First-principles data

compound & symmetry & case & functional & remark & result \\
\hline
lutetium pyrosilicate & C2/m & vacancy-mediated Lu self-diffusion, ion charge: 3, path: the easiest & r²SCAN on a learned potential's paths & - & migration energy 1.48 eV \\
Ba2MgMoO6 & Fm-3m & (100) surface, ending in O over 2 Ba, from the bulk band edges & DFT (r2SCAN) & - & EA 1.7 eV \\
Cu$_3$P$_4$S$_3$Br$_3$ & Pnma & substitutional Te on the Br site, 8d site (0.2, 0.05, 0.84), in equilibrium with the host's decomposition products & r²SCAN with HSE06 band edges & - & ΔE$_f$(q = +1) with the Fermi energy at the VBM 0.63 eV; ΔE$_f$(q = 0) with the Fermi energy at the VBM 1.02 eV; ΔE$_f$(q = -1) with the Fermi energy at the VBM 2.43 eV \\
hexagonal lanthana & P$\bar{3}$m1 & O self-interstitial & hybrid DFT (HSE06) & - & metastable (0/+1) defect level above the top of the valence band 0.53 eV; metastable donor ionization energy (0/+1) 4.77 eV; metastable acceptor ionization energy (-1/0) 2.99 eV; metastable (-1/0) defect level below the bottom of the conduction band 2.32 eV; metastable (-2/-1) defect level above the top of the valence band 1.60 eV; metastable (-2/-1) defect level below the bottom of the conduction band 3.71 eV \\
BaAl$_2$Ge$_{1.5}$Si$_{0.5}$ & I4/mmm & random solid solution & DFT (r2SCAN) & - & volume per atom 24 Å³ per atom \\
wolframite-type scandium niobate & P2/c & substitutional Mg on the Sc site & r²SCAN with HSE06 band edges & further charges may be stable & zero-phonon energy for electron capture at a centre of charge 0 4.19 eV; relaxation energy for electron capture in charge state 0 1.25 eV; mean phonon energy of the q → q − 1 electron-capture transition with q = 0 58 meV; lower limit on the Huang–Rhys factor for electron capture by a center of charge 0 21.7; classical barrier height E$_b$ for radiationless electron capture at defect charge 0 1.73 eV; luminescence peak if a centre of charge 0 captures an electron radiatively 2.94 eV \\
YCuO$_3$ & Pbcm & neutral Y vacancy, Y-rich & DFT (r2SCAN) & - & formation energy before relaxation 15.60 eV; ΔM$_{net}$ 1 μ_B \\
C$_{15}$H$_{15}$NO$_8$ & P$\bar{1}$ & N vacancy & hybrid DFT (HSE06) & - & acceptor ionization energy (-1/0) 3.12 eV; (-1/0) defect level below the bottom of the conduction band 0.15 eV \\